First-principles data

cesium plutonyl chloride (Cs2PuO2Cl4) in C2/m, (001) surface plane, d_slab = 5.9 Å by LDA+U -> highest spin moment of any atom 1.723 Bohr magnetons
GaInS2Se in Cm, point defect Br_{S} (next to 1 Ga and 2 In), substituted fraction x = 1/12 by PBEsol+D3(BJ) -> calculated widest band gap in the vicinity of the Fermi level 0.232 eV, calculated HOMO-LUMO energy gap ΔE_HL 0.000 eV